compound  space group  case  theory  remark  result
alpha-cobalt(II) metavanadate  -  temperature: 300  Boltzmann equation in r²SCAN+U  without scattering by spins  mean lattice thermal conductivity in r2SCAN+U at 300 K 4.82 W/(m K); lattice thermal conductivity in its worst direction at 300 K by the Boltzmann equation in r2SCAN+U 2.70 W/(m K); ratio of the best direction's lattice thermal conductivity to the worst's at 300 K by the Boltzmann equation in r2SCAN+U 2.65
NBrO$_{3}$  #19  -  rev-vdW-DF2  -  formation energy -0.2 eV/atom